DFT results

According to PBEsol, Si6Sn3GeC2 (P3) has a longitudinal sound speed in the polycrystalline material of 6.245 km/s, an aggregate shear-wave velocity VS of 3.632 km/s and a ΘD (elastic) of 448.5 K.

At the PET-OMAD-S (machine-learned potential) level, the (11-20) surface of Ga2AlP3 (P3m1) (7.8 Å film) shows a surface energy per unit area of 0.9 J m-2.

According to LDA, the (001) surface of Mg2ZnO3 (Immm) (9.1 Å thick film) has a VBM depth below vacuum of 4.6 eV.

According to r²SCAN, a sheet of TaMoSe4 has a WF of 5.6 eV.

At the LDA level, Zn3CdSe4O12 (P-1) shows a cell volume per atom of 11 Å3/atom.

At the PBEsol+D3 level, a sheet of Sn2SSe3 (Pm) (2 layers) (remark: doubtful) shows an electron affinity χ of 5.3 eV.

At the PBEsol level, the (0001) surface of beta-MoSi2 (P6222) (10.9 Å film) shows a surface energy per unit area of 2.3 J m-2.

According to MACE-MPA-0 (machine-learned potential), Al substituting for Pb (AlPb) in La2PbS4 (I-42d) (1 out of 4) has a substitutional energy of -0.5 eV.

According to r²SCAN, spinel MgRh2O4 (Fd-3m) has a cell parameter a of 8.552 Å. As measured, MgRh2O4 (Fd-3m) has a = 8.51 Å (spinel).

According to revPBE, the (001) surface of C49-TiSi2 (3.5 Å thick film) (remark: doubtful: it includes the strain energy of another functional's geometry) has a surface energy per unit area of 1.6 J m-2.

According to r2SCAN+D3(BJ), a two-dimensional structure of AgNO2 (Imm2) (3-layer slab) has an electron affinity χ of 5.6 eV.

At the PBE+D3(BJ) level, a two-dimensional structure of Bi3SbSe2Te4 (Cm) (layer count 1) shows a mean nearest-neighbour distance of 2.975 Å, a thickness d from the bottommost to the topmost atom of 7.420 Å, a cell parameter a of 4.240 Å and a unit cell dimension b of 7.355 Å.

According to PBEsol, a neutral Ge antisite on the Si site (GeSi) (site 1 of 2) in ordered Si0.75Ge0.25O2 (C2) (24-atom supercell) has a calculated maximum gap around the Fermi energy of 4.224 eV and a calculated energy of the lowest unoccupied state relative to the highest occupied state of 4.224 eV.

At the LAK level, a neutral Cu interstitial in MgTe (F-43m) (32-atom cell) (remark: doubtful) shows a cell spin magnetic moment of 1.002 μ_B.

According to PBE+D3(BJ), the (10-10) surface of hexagonal diamond (C) (H-terminated 10.8 Å slab) has a calculated min. direct gap of 2.049 eV. As measured, bulk C (diamond) has a smallest direct gap of 7.3 eV (E0' transition).

At the PBE level, Sc3Au3Ga8 (C2/m) shows a density of electronic states g(E) within roughly 0.4 eV on either side of the Fermi level of 0.419 states/eV per atom.

At the PET-OMat-S (machine-learned potential) level, As substituting for S (AsS) (next to 2 Mo and 1 W) in NbW2MoS8 (Pmm2) (1 out of 32) (remark: doubtful: it includes the strain energy of another functional's geometry) shows a substitutional energy of 1.5 eV.

According to PBE, ordered Ta0.5Nb0.5P (Imm2) has a B0 of 198 GPa.

According to PET-OMAD-S (machine-learned potential), the (110) surface of VWSi4 (C2/m) (5.9 Å thick film) has a surface energy per unit area of 2.4 J m-2.

At the r²SCAN level, Ga substituting for Si (GaSi) (site 2 of 3) in PbSiC2 (P3m1) (1 out of 9) shows a cell parameter a of 3.400 Å, a c lattice constant of 17.06 Å, a mean distance between the dopant and its 4 nearest neighbours of 2.122 Å and a volumetric strain based on volume per atom of 0.803 %.

At the rVV10 level, Cr substituting for W (CrW) in ordered W0.5Mo0.5Te2 (Cm) (1 out of 6) shows a cell spin magnetic moment of 0.000 μ_B and a largest local magnetic moment (spin contribution) of 1.044 μ_B.

According to PET-MAD-S 1.6 (machine-learned potential), Sc2PBr3 (P4/mmm) has a c44 of 23.54 GPa.

According to PBE, a neutral Se vacancy defect (VSe) (site 2 of 5) in ordered PtS0.75Se1.25 (P3m1) (36-atom supercell) has a density of electronic states g(E) within roughly 0.4 eV on either side of the Fermi level of 0.244 states/eV per atom.

At the HSE06@PBE level, a two-dimensional structure of ordered W0.5Mo0.5Se2 (Pmma) (layer count 1) shows an electron affinity χ of 3.4 eV.